{"compound": "MnCo", "space_group": "Pm-3m", "method": "DFT (r2SCAN)", "average Mn Bader charge [e]": 0.48, "average Co Bader charge [e]": -0.48}